DFT results

| Formula | Space group | Case | Theory | Conduction band minimum below the vacuum level [eV] |
|---|---|---|---|---|
| tetragonal magnesium boronitride | P4/mmm, #123 | (110) surface, 8.7 Å thin film | hybrid DFT (HSE06) | 2.75 |
| trigonal Mg2Al2S2Se3 | P-3m1, #164 | 2D form, thickness of 2 layers | rMGGAC | 2.70 |
| monoclinic Ca2AlGeAs | P21/m, #11 | (010) surface, 8.5 Å thin film | r2SCAN+rVV10 | 3.17 |
| cubic Cs2RbAsF6 | Fm-3m, #225 | (110) surface, 10.0 Å thin film | hybrid DFT (HSE06) | 1.37 |
| Pb2CdSTe2 | P-3m1 | (11-20) surface, 6.5 Å film | HSEsol | 3.97 |
| trigonal ordered Cd0.25Zn0.75Se0.75Te0.25 | P3m1, #156 | (11-20) surface, 8.2 Å thin film | hybrid DFT (HSE06) | 3.50 |
| monoclinic CsCl2 | C2/m, #12 | (010) surface, 4.7 Å thin film | DFT (PBEsol) | 3.61 |
| hexagonal RbScTe2 | P63/mmc, #194 | (11-20) surface, 6.4 Å thin film | hybrid DFT (HSE06) | 2.73 |